Calculated properties

Calculations on Zr5Ga2Si (space group Cmcm) with PET-MAD, Reuss's bound at 300 K (on a structure that the potential relaxed and DFT didn't) yield a Reuss bulk modulus at 300 K by a learned potential of 105 GPa.